Calculations on single layer Sn2STe of SnS type (upper: Sn and S, lower: Sn and Te) (structure relaxed starting from a polar configuration) with HSE06 on r²SCAN+rVV10 geometries (remark: not checked against measurements) yield an EV − E_vac(top) at 0.82 along Γ→X of -4.385 eV and an EC − E_vac,top at 0.89 of the Γ→Y path of -3.154 eV.